First-principles data

We ran PET-MAD-S 1.6 (machine-learned potential) on monoclinic K2RbFrBrCl3 [Pm] and found that its shear modulus (Hill average) is 8.34 GPa, its Young's modulus (Hill average) is 21.21 GPa, its highest zone-centre vibration of the computed cell is 142.5 cm⁻¹, its energy of mixing from FrRbK2Cl4 and FrRbK2Br4 in the P2/m structure is 0.847 meV/atom, its Poisson's ratio (Hill average) is 0.271 and its longitudinal speed of sound in a polycrystal is 2.893 km/s. When the (11-20) surface of Pb3Sn2Se4Te [R3m] (8.6 Å film) is calculated with HISS, the calculated smallest direct gap is 1.569 eV. When tetragonal Al2Co4NbTi [P-4m2] is calculated with HSE06 hybrid DFT, the density of states within about 0.4 eV of the Fermi level is 0.574 states/eV per atom. When orthorhombic LuYCsBr7 [Amm2] is calculated with DFT (PBEsol), the electron effective mass is 0.85 m_e. We ran HISS on PdPtSi4 [Fdd2] and found that its calculated band gap is 0.0 eV. We ran DFT (PBEsol) on the orthorhombic CdTlBr3(001) surface [Pnma] (22.8-Å-thick slab) and found that its calculated smallest direct gap is 2.673 eV. We ran r2SCAN+D3(BJ)-ATM on Sb substituting for Te in Mo3S3Se2Te [P3m1] (1 in 4) and found that its substitution energy is 0.9 eV. We ran r2SCAN meta-GGA on neutral Ga on the As site (next to 2 Al and 2 Ga) in monoclinic Al5GaP4As2 [Cm] (cell size N_atoms = 36) and found that its mean outward shift of the defect site's first shell of neighbours is 0.035 Å and its largest shift of a host atom is 0.138 Å.